Computed values

crystal	space group	functional	bulk modulus [GPa]
Nb3Ru4Ta	Cmmm, orthorhombic	PET-MAD-S 1.6 (machine-learned potential)	205